Computed values

MnSnS4 (P2/m), spins alternating (010) planes by BEEF-vdW → net magnetization 0.00 μ_B/atom
tetragonal Mn-Co-Ni compound Mn$_{3}$CoNi$_{4}$ (P4/mmm), under biaxial strain of +3% in the (001) plane by WC → net magnetization 1.18 μ_B/atom
hexagonal Mo-Cu-Co compound MoCu$_{3}$Co$_{2}$ (P-6m2) by PBEsol+SOC → net magnetization 0.56 μ_B/atom
Na2MnF6 (P-31m), spins alternating (10-10) planes by r2SCANh → net magnetization 0.00 μ_B/atom
rhombohedral hafnium copper fluoride HfCuF$_{6}$ (R-3) by r²SCAN → net magnetization 0.12 μ_B/atom
tetragonal AsMnOZn (P4/nmm), 90° spiral spin structure by LDA → net magnetization 0.00 μ_B/atom
cubic Mn-Cu compound MnCu$_{3}$ (Pm-3m) by r²SCAN (remark: not the ground state) → net magnetization 1.06 μ_B/atom
orthorhombic Ir-Co-Ag compound IrCo$_{5}$Ag$_{2}$ (Amm2), +1% [001] uniaxial strain, lateral dimensions fixed by r²SCAN → net magnetization 1.36 μ_B/atom